DFT results

With PET-OMAD-S+D3(BJ) (machine-learned potential), we obtain for tetragonal ordered MgTe<sub>0.5</sub>S<sub>0.5</sub> (P-4m2) a volume per atom of 26.5 Å3/atom.